First-principles data

crystal & space group & system & theory & remark & result \\
\hline
O vacancy near the amorphous Al$_{2}$O$_{3}$/amorphous InGaZn$_{4}$O$_{7}$ interface & - & 6.4 Å into the a-InGaZn$_{4}$O$_{7}$ from interface 1 & HISS & one site in one model; a metastable level in HSE06; the glass itself may hold the carrier; a lower structure may be missing; the same calculation in HSE06 missed its lab check & +2/+1 trap level above the valence band edge of amorphous InGaZn$_{4}$O$_{7}$ 2.94 eV \\
wurtzite beryllia & - & substitutional phosphorus on the oxygen site (PO), q = -1, without phonon-carrier scattering, orientational average & r²SCAN + T-matrix and Boltzmann transport & this method missed its lab check on dopants that give free carriers; the defect's scattering is probably a little low; the change in the bonds probably reaches beyond the atoms calculated & lattice thermal conductivity at 300 K for a defect concentration of 1 × 10¹⁷ cm⁻³ 353 W/m·K; κ$_{lat}$(300 K) at a defect concentration of 1×10¹⁸ cm⁻³ 348 W/m·K; κ$_{lat}$(300 K) at a defect concentration of 1×10¹⁹ cm⁻³ 310 W/m·K; lattice heat conductivity for 1 × 10²⁰ defects per cubic centimetre at 300 K 175 W/m·K; lattice thermal conductivity at 300 K for a defect concentration of 1 × 10²¹ cm⁻³ 64.4 W/m·K \\
Si-Ge bond oxidation in an aqueous medium with HO$_{2}$⁻ as the oxidant (SiGe represented by a SiH(SiH$_{3}$)$_{2}$-GeH$_{3}$ cluster) & - & 3 extra explicit H2O, [etchant] = 1 M, multistep oxidation pathway & LC-ωPBE-D3(BJ)/SMD//B3LYP-D4 & this method missed its lab check & G$_{rel}$ of the reactant complex (RC) at 25 °C, with the infinitely separated reactants set to zero 29.4 kJ mol⁻¹; relative Gibbs energy of TS1 (Si-O formation, 25 °C, separated reactants taken as zero) 42.2 kJ mol⁻¹; ΔG(separated reactants → intermediate adduct) at 25 °C 30.3 kJ mol⁻¹; TS2 free energy at 25 °C referenced to infinitely separated reactants (Ge-O bond making, Si-Ge and O-O bond breaking, H transfer) 73.3 kJ mol⁻¹; G(product complex) − G(separated reactants) at 25 °C -395.0 kJ mol⁻¹ \\
O vacancy binding two H atoms in amorphous In-Ga-Zn-O (In:Ga:Zn = 1:1:4) & - & avg. over sites & HSE06 + transition-state theory with r²SCAN prefactors & a learned potential made the glass; not checked against measurements & log10 k, k in s⁻¹, for the lowest-barrier conversion of two H on metals into one H on metal and one hydroxyl, charge state 0, 100 °C -7.2; log10 k, k in s⁻¹, for the lowest-barrier conversion of two H on metals into one H on metal and one hydroxyl, charge state 0, 250 °C -1.6; log10 k, k in s⁻¹, for the lowest-barrier conversion of two H on metals into one H on metal and one hydroxyl, charge state 0, 400 °C 1.7 \\
the reaction CH3CH2CH3* → CH3CH2CH2* + H* on CsCl-type RuSi(110) & - & - & non-spin-polarized r²SCAN+rVV10//rev-vdW-DF2 & the same calculation in rev-vdW-DF2 missed its lab check; these minima needn't be the lowest & forward activation energy from the local minimum immediately preceding the transition state 1.045 eV; reverse barrier from the local minimum just after the transition state 0.064 eV \\
Mo_6 on clean α-MoO$_{3}$(010) & - & unreacted on the surface & HSE06+D3(BJ)//r²SCAN+rVV10 & the same calculation in r2SCAN+rVV10 missed its lab check; an atom lies within the surface; a larger cell may hold a lower, longer shape; the program warned about an electronic state; the flat form isn't level & energy of the heaped or upright form less the flat-lying form -1.64 eV \\
free-standing (112) slab of tetragonal (P42/nmc) ZrO$_{2}$ with 8 cation layers & - & H$_{2}$O adsorbed on both surfaces at 2 per 37 Å² each, indexed to lattice parameters 3.6, 3.6 and 5.2 Å & PBEsol on r²SCAN+rVV10 geometries & the same calculation in r2SCAN+rVV10 missed its lab check; it may have no barrier to the lower form; only metastable & surface energy per unit area (mean of both faces, relative to the crystal and free H2O at 0 K) 0.1 J/m²; total-energy change on adsorption per H$_{2}$O added to the pristine slab (negative if stabilizing) -1.697 eV \\
amorphous SiCN:H dielectric whose H atomic fraction is 39% (represented by Si$_{36}$N$_{22}$C$_{28}$H$_{54}$) & - & reaction Si-H + CH3OH → Si-OCH3 + H2 of one molecule with one Si-H bond, at one 1.49 Å bond picked for a low product, with the attacked Si bonded to 1 H, 1 N and 2 C, and the leaving H to 1 Si & rev-vdW-DF2 on r²SCAN+rVV10 geometries & barely checked against measurements; the glass is a bond-switching model; probably about 0.2 eV too low, to judge by coupled cluster on molecules & ΔE‡ (relative to the separated gas molecule and glass) 1.16 eV; transition-state energy above the molecule's lowest state beside the bond 1.69 eV \\
bare (010) surface of NiSi (space group Pnma, b < a and b < c) & - & F atom (bonded to Si of the surface) of reacted WF6 (split into F5W (on Si) and F (on Si)), adsorbed at a surface density of 0.89 × 10¹⁴ per cm² & r²SCAN on r²SCAN+rVV10 geometries & the thin slab distorts; the surface is metastable, as it has a lower form; other products may be lower & ground-state q$_{Bader}$(F) -0.86 e; final-state partial charge on F from Bader analysis, including the charge of the core hole -0.07 e; Bader electron gain ΔN of the adsorbate in response to core ionization (overestimates the transferred charge) 0.33 \\
zinc-blende GaP & F-43m & Ti on Ga's site, in its lowest form at each charge & r²SCAN & not checked against measurements & isotropic elastic dipole in charge state -1 with the Fermi level at the VBM (positive for lattice expansion) 3.4 eV \\
amorphous InGaZnO4 of low density (5.53 g/cm³) & - & O atom (bonded to 3 In and 1 Zn at 2.03 to 2.21 Å), defect-free, quenched sample 2 & r²SCAN & such values missed their lab check; a learned potential made the glass & ¹⁷O quadrupole coupling C_Q (eQV_zz/h) 2.55 MHz; asymmetry η$_{Q}$ of the quadrupole coupling tensor 0.34 \\
otherwise H-passivated 4H-SiC(000-1) surface with bilayer-high steps & - & reaction SiHCl3(g) → SiCl3* + H* (dissociative adsorption) at two neighbouring atoms of a step's edge (bare Si and bare Si), periodic surface cell, 2.62 nm² & transition-state theory on ωB97M-V//r²SCAN+rVV10 & r2SCAN+rVV10 missed its lab check on barriers; a barrierless path may exist; a spin crossing wasn't calculated; a structure isn't fully relaxed; its electronic state is in doubt & log₁₀ of the rate of crossing the barrier from the gas, per free site, in s⁻¹, at p = 1 Torr and T = 1100 °C 3.7; log₁₀ of the rate of crossing the barrier from the gas, per free site, in s⁻¹, at p = 1 Torr and T = 1350 °C 3.6; log₁₀ of the rate of crossing the barrier from the gas, per free site, in s⁻¹, at p = 1 Torr and T = 1600 °C 3.6 \\